Simulation summary

CaCr2Al10 [P4/nmm], (100) slab, top layer half a plane of Al, then Ca2Cr2Al2, 4 Al, 4 Al, CrAl, CrAl, 4 Al, 4 Al, Ca2Cr2Al2, 4 Al and 4 Al / r²SCAN / vacuum work function 4.0 eV
Ag2CrTe4 [Imma], (011) slab, top layer half a plane of Ag, then Ag and 2 Te / r2SCAN+rVV10 / vacuum work function 5.0 eV